Simulation summary

According to r2SCAN+rVV10, Au adsorbed on free-standing single-layer MoSi2N4 (remark: not checked against measurements) has a formation energy for charge state q = 0, with μ_Au from face-centered cubic Au of 3.22 eV. At the rev-vdW-DF2 level, O on Se's site beside O on Se's site across the layer in free-standing monolayer 2H-MoSe2 (remark: not checked against measurements) shows a formation energy of the neutral defect relative to gas-phase O2 and solid Se of -3.45 eV.